First-principles data

strontium gallate (SrGa$_{2}$O$_{4}$) (No. 9) was studied in GGA-PBEsol, where its mean distance from the Sr site to its 3 nearest neighbours equals 2.531 Å.